Simulation summary

formula & symmetry & functional & calculated excess of the least direct gap over the band gap by DD-RSH-CAM [eV] \\
\hline
Ag₂Al₂Te₃S & C2, No. 5 & DD-RSH-CAM with spin-orbit coupling & 0.00 \\
YAlGeO₅ & Pbam, No. 55 & DD-RSH-CAM with spin-orbit coupling & 0.00 \\
Ca₃Ga₂N₄ & C2/c, No. 15 & DD-RSH-CAM with spin-orbit coupling & 0.00 \\
Mg₃MoN₄ & Pmn2₁, No. 31 & DD-RSH-CAM with spin-orbit coupling & 0.06 \\
perovskite LaWN₃ & - & DD-RSH-CAM with spin-orbit coupling & 0.26 \\
InSbS & C2/m, No. 12 & DD-RSH-CAM with spin-orbit coupling & 0.35 \\
RbInTe2 & I4/mcm & DD-RSH-CAM with spin-orbit coupling & 0.54 \\
ordered Sb₂Se₀.₇₅S₂.₂₅ & P1̄, No. 2 & DD-RSH-CAM with spin-orbit coupling & 0.11 \\
Mg₂CdZnS₄ & I4̄2m, No. 121 & DD-RSH-CAM with spin-orbit coupling & 0.00 \\
La3Ga5ZrO14 & P321 & DD-RSH-CAM with spin-orbit coupling & 0.08 \\
SrAlSiN₃ & Pmn2₁, No. 31 & DD-RSH-CAM with spin-orbit coupling & 0.02 \\
KAgTe & P4/nmm, No. 129 & DD-RSH-CAM with spin-orbit coupling & 0.00 \\
Cd₃BeTe₄ & P4̄3m, No. 215 & DD-RSH-CAM with spin-orbit coupling & 0.00 \\
PdGeS & Pca2₁, No. 29 & DD-RSH-CAM with spin-orbit coupling & 0.44 \\
BiAlTeO₆ & P312, No. 149 & DD-RSH-CAM with spin-orbit coupling & 0.04 \\
K4CdAs2 & R-3m & DD-RSH-CAM with spin-orbit coupling & 0.01 \\